Simulation summary

Within RPBE ΔSCF on r2SCAN+rVV10 geometries, a surface Cu atom (bonded to 9 Cu, and to C and Al of the adsorbate; 0.3 Å above the adsorbate-free surface's top heavy atom) beside intact adsorbed AlEt3 on uncovered (111) face of copper (coverage 1.14 per nm²) (remark: its lab check passed, but had no case like this) is found to have a binding energy of the Cu 2p3/2 photoemission line (zero at the Fermi level, calibrated using one measured line) of 932.78 eV and an E$_{B}$(Cu 2p3/2) − E$_{B}$(substrate Cu 2p3/2) of -0.03 eV.